{"formula": "zinc cluster (n = 2) on a bare RuO2(110) substrate", "case": "energetically preferred flat adsorption geometry", "xc": "GGA-PBEsol", "remark": "the slab's magnetism may be an artefact", "shortest Zn-Zn distance within the cluster [Å]": 2.50, "shortest distance to a surface O atom [Å]": 1.86, "net Bader charge on the cluster [e]": 1.34, "net Hirshfeld spin moment on the cluster [μB]": 0.0, "adhesion energy against the free cluster frozen in this shape (positive if bound) [eV]": 3.56}
{"formula": "zinc cluster (n = 2) on a bare GaAs(110) substrate", "case": "most stable 3D or vertical isomer", "xc": "r2SCAN+rVV10", "shortest Zn-Zn distance within the cluster [Å]": 2.52, "shortest distance to a surface Ga atom [Å]": 2.47, "net Bader charge on the cluster [e]": 0.32, "net Hirshfeld spin moment on the cluster [μB]": 0.0, "adhesion energy against the free cluster frozen in this shape (positive if bound) [eV]": 1.56}
{"formula": "Zn_2 on α-cristobalite SiO2(101) with 4.9 F/nm²", "case": "energetically preferred flat adsorption geometry", "xc": "r2SCAN+rVV10", "shortest Zn-Zn distance within the cluster [Å]": 2.93, "shortest distance to a surface F atom [Å]": 3.49, "net Bader charge on the cluster [e]": 0.08, "net Hirshfeld spin moment on the cluster [μB]": 0.0, "adhesion energy against the free cluster frozen in this shape (positive if bound) [eV]": 0.27}
{"formula": "cluster of 4 Zn atoms on Co(0001)", "case": "energetically preferred flat adsorption geometry", "xc": "RPBE", "shortest Zn-Zn distance within the cluster [Å]": 2.69, "shortest distance to a surface Co atom [Å]": 2.47, "net Bader charge on the cluster [e]": 0.39, "net Hirshfeld spin moment on the cluster [μB]": 0.0, "adhesion energy against the free cluster frozen in this shape (positive if bound) [eV]": 3.98}